trigonal Hf5TaC2 in P3m1, trigonal, neutral missing C atom (v_{C}) (next to 6 Hf), 32-atom cell / HSE / N(E) within ~0.4 eV of E_F 0.594 states/eV per atom
BiCo2F9 in P321 / r²SCAN (remark: not the ground state; doubtful: the cell's symmetry or starting geometry may have kept it from a lower structure) / N(E) within ~0.4 eV of E_F 0.392 states/eV per atom / degree of spin polarisation around E_F -92.91 %
TaSnSSe3, Bi-on-Se substitution (Bi_{Se}) (next to 1 Sn and 2 Ta) in a sheet, 8.33% Bi / HSE / N(E) within ~0.4 eV of E_F 0.142 states/eV per atom
cubic Zr2MoCu in Fm-3m, cubic, W-on-Mo substitution (W_{Mo}), 1 in 8 / MS-B86bl / N(E) within ~0.4 eV of E_F 0.711 states/eV per atom
NiAs-type TiS, Se-on-S substitution (Se_{S}), 1 in 18 / LDA / N(E) within ~0.4 eV of E_F 0.656 states/eV per atom
orthorhombic MgY2Rh4P3 in C222, orthorhombic, Zr-on-Y substitution (Zr_{Y}), 1 in 6 / r²SCAN+SOC / N(E) within ~0.4 eV of E_F 0.431 states/eV per atom
tetragonal Sr2IrPt3Al4 in P-4m2, tetragonal / HSE / N(E) within ~0.4 eV of E_F 0.350 states/eV per atom
PtAg3 in Pm-3m, Au substituting for Ag, 1 in 24 / AM05 / N(E) within ~0.4 eV of E_F 0.365 states/eV per atom
Au in Im-3m, As substituting for Au, 1 in 32 / HSE / N(E) within ~0.4 eV of E_F 0.259 states/eV per atom
Hf3TiC2N2 in P4/mmm, neutral Ti vacancy, 32-atom cell / HSE / N(E) within ~0.4 eV of E_F 0.170 states/eV per atom
tetragonal WRuNi2 in P4/mmm, tetragonal, neutral Ni on the Ru site (Ni_{Ru}), 32-atom cell / r²SCAN / N(E) within ~0.4 eV of E_F 0.788 states/eV per atom
tetragonal LuAu4 in I4/m, tetragonal / HISS / N(E) within ~0.4 eV of E_F 0.209 states/eV per atom
tetragonal PtPd3Au2 in P4/mmm, tetragonal, neutral missing Au atom (v_{Au}), 24-atom cell / r²SCAN / N(E) within ~0.4 eV of E_F 1.134 states/eV per atom
ZrTi2VN4 in R-3m / GGA-PBEsol / N(E) within ~0.4 eV of E_F 0.491 states/eV per atom
tetragonal SrAu2Zn2 in I4/mmm, tetragonal / r²SCAN+SOC / N(E) within ~0.4 eV of E_F 0.389 states/eV per atom
trigonal Cu2Al3 in P-3m1, trigonal, Ge-on-Cu substitution (Ge_{Cu}), 1 in 12 / HSE / N(E) within ~0.4 eV of E_F 0.225 states/eV per atom